First-principles data

When chromium(VI) oxide in P-1 is calculated with HSE06, the calculated band gap is 2.2 eV. In the lab, CrO3 (Ama2) shows a band gap of 2.0 eV.
We ran r2SCAN+U on CdVF4 in P2_1/c (remark: the magnetic order is undecided) and found that its magnetization M is 0.5 μB per atom.
We ran r2SCAN on LiLa2RuO6 in P21/c and found that its magnetization M is 0.0 μB per atom.
When Gd2Zn17 in R-3m is calculated with r2SCAN, the magnetization M is 0.0 μB per atom.
We ran HSE06 on CdAu2O2 in I4_1/amd and found that its calculated band gap is 0.9 eV.
We ran r2SCAN+rVV10 on Cs2CuAuBr6 in P42/mnm and found that its magnetization M is 0.0 μB per atom.
We ran r2SCAN+U on Gd2MgMnO6 in R-3 and found that its transport spin polarization for the optimal current direction is 0.0 %, its maximal altermagnetic spin-splitting energy is 0.00 eV and its average altermagnetic spin splitting is 0.000 eV.
When Ta2NiTe3 in C2/m is calculated with r2SCAN+rVV10, the min. plasma freq. over all directions is 0.94 eV, the maximum directional plasma frequency ωp,max is 2.44 eV, the √⟨v_F²⟩ is 2.29 10⁵ m/s, the resistivity × mean free path (ρλ) is 41.2 10⁻¹⁶ Ω m², the resistivity × electron MFP, best axis is 20.7 10⁻¹⁶ Ω m² and the (ρλ)_max (worst axis) is 123.6 10⁻¹⁶ Ω m².
When AgHgCl4 in P2_1/c is calculated with r2SCAN+rVV10 (remark: the magnetic order is undecided), the largest atomic magnetic moment is 0.17 μB, the net magnetization is 0.00 T, the magnitude of the spin polarisation P at the Fermi energy is 0.0 % and the lowest energy among non-FM spin configurations, referenced to FM is -3 meV per magnetic atom.
When Cs2NaMoF6 in Fm-3m is calculated with HSE06, the calculated band gap is 4.5 eV.
We ran r2SCAN on La2RhAs2 in P6_3/mmc and found that its bulk modulus B is 92 GPa.
When cobalt dichloride in Pnnm is calculated with r2SCAN+rVV10, the magnetization M is 0.0 μB per atom.
We ran r2SCAN on Heusler Ru2TaAl and found that its average volume per atom is 15 Å^3/atom.
When Li3Ni4CrO8 in C2/m is calculated with r2SCAN, the density is 5.25 g/cm3, the energy relative to competing phases is 9 meV per atom, the atomization energy per atom is 4.78 eV per atom and the density of states at the Fermi level is 0.18 per eV per atom.
When SrBe2P2 in P-3m1 is calculated with diffusion Monte Carlo on cohesion (with LDA's fixed nodes, against r2SCAN), the DMC correction to E_coh is -0.27 eV per atom.
We ran HSE06 on palladium selenate in C2/c and found that its average volume per atom is 16 Å^3/atom.
We ran r2SCAN on LuNi2Be3 in P6/mmm and found that its shear modulus G is 67.5 GPa and its Young's modulus is 174 GPa.
We ran r2SCAN+U on tetragonal strontium chromite in P4/mmm and found that its density is 5.60 g/cm3.
We ran r2SCAN on LiHf2N3 in Cmcm and found that its calculated band gap is 0.9 eV.
We ran r2SCAN+rVV10 on NaCl-type tin arsenide and found that its average volume per atom is 23 Å^3/atom.
We ran PBE on PrCo2Ge2 in I4/mmm (remark: 4f levels left out) and found that its calculated band gap is 0.0 eV.
When ordered NaLiPS3 in C2/m is calculated with HSE06, the calculated band gap is 3.7 eV.
We ran r2SCAN on Sr2NiNbO6 in I4/m (remark: the magnetic order is undecided) and found that its largest atomic magnetic moment is 0.92 μB, its net magnetization is 0.00 T, its magnitude of the spin polarisation P at the Fermi energy is 0.0 % and its lowest energy among non-FM spin configurations, referenced to FM is -1 meV per magnetic atom.
When Na3P in Fm-3m is calculated with evGW0, the calculated band gap is 2.1 eV.